At the hybrid DFT (HSE06) level, Sr4PtPd [No. 12] shows a volume of 40.1 Å³ per atom.